DFT results

A slab model of the (100) surface of Sr2ZnPAs (thickness t ≈ 14 Å (ordered-cell indices), N substitution at the outermost P sites) was studied in HSE12+SOC, where its electron affinity equals 1.79 eV. Within DFT-LDA, the (11-20) surface of LiBa2CuP2 (space group P-6m2) (10.7 Å film) is found to have an electron affinity of 2.72 eV. A (010)-oriented surface of SrCrMn2F8 (space group Cmmm) (thickness t = 11.1 Å) was studied in DFT (PBEsol) (remark: not the ground state), where its electron affinity equals 3.15 eV. Within r2SCAN meta-GGA, a (010)-oriented surface of HgZnSSe (space group Pm) (thickness t = 14.1 Å) is found to have an electron affinity of 4.49 eV. A (100)-oriented surface of copper germanium sulfide (Cu2GeS3) (space group Cmc21) (thickness t = 11.0 Å) was studied in HISS, where its electron affinity equals 3.71 eV. Within HSEsol, the (010) surface of Mg6SSe5 (space group C2/m) (11.5 Å film) is found to have an electron affinity of 3.51 eV. A (010)-oriented surface of KTlCdSnTe4 (space group I222) (thickness t = 16.8 Å) was studied in vdW-DF-cx, where its electron affinity equals 4.31 eV. Within LDA+SOC, a (11-20)-oriented surface of CaAg2S2 (space group P-3m1) (thickness t = 8.3 Å) is found to have an electron affinity of 3.91 eV. Within HSE06 hybrid DFT, a (100)-oriented surface of α-tellurium dioxide (thickness t = 7.3 Å) is found to have an electron affinity of 2.27 eV. The (11-20) surface of MgY2GeO6 (space group R-3) (5.4 Å film) was studied in r²SCAN+rVV10, where its electron affinity equals 2.74 eV. A (11-20)-oriented surface of MgCd2S2Te (space group P3m1) (thickness t = 10.6 Å) was studied in HISS+SOC, where its electron affinity equals 3.59 eV. Within DFT-LDA, a sheet of Hf2S3Se (space group Pm) (1 layer) is found to have an electron affinity of 5.36 eV. The (010) surface of Cd3Se2Te (space group Cc) (3.8 Å film) was studied in r2SCAN meta-GGA, where its electron affinity equals 3.61 eV. Within DFT (PBEsol), a (001)-oriented surface of lead(IV) sulfide (PbS2) (space group Pa-3) (thickness t = 10.3 Å) is found to have an electron affinity of 3.35 eV. Within DFT (PBEsol), a (0001)-oriented surface of tin ditelluride (SnTe2) (space group P-3m1) (thickness t = 5.7 Å) is found to have an electron affinity of 5.33 eV. Within HSE12s, a neutral missing silver atom in a sheet of Ag2RuBr6 (simulation box of 36 atoms) (remark: doubtful) is found to have an electron affinity of 6.74 eV.